DFT results

Task: estimate the r2SCAN ΔSCF on r2SCAN+rVV10 geometries result for a surface Ni atom (bonded to 4 Si, and to S of the adsorbate; 0.2 Å above the adsorbate-free surface's top heavy atom) beside reacted SF6 (split into F3S (on Ni) and 3 × F (on Si)) on pristine (010) facet of Pnma NiSi (smallest lattice constant b) (coverage 0.89 × 10¹⁴ cm⁻²) (remark: its lab check passed, but had no case like this; the thin slab distorts; the surface is metastable, as it has a lower form; its calibration, in a metal, may not carry over; other products may be lower).
Answer: Ni 2p3/2 BE (vs. EF, one-point calibration to experiment) 854.15 eV

Q: What does PBEsol ΔSCF on r2SCAN+rVV10 geometries give for a surface Ni atom (bonded to 6 Al and 4 Ni, and to Cl of the adsorbate; 0.2 Å below the adsorbate-free surface's top heavy atom; one of 2 alike) beside reacted SnCl4 (split into Cl3Sn (on Al and Ni) and Cl (on Al and Ni)) on clean NiAl(110) (coverage 1.08 × 10¹⁴ cm⁻²) (remark: its lab check passed, but had no case like this; other products may be lower)?
A: The Ni 2p3/2 BE (vs. EF, one-point calibration to experiment) is 852.45 eV and the nickel 2p3/2 core-electron binding energy shift (ΔCEBE) from the same level in the substrate is -0.42 eV.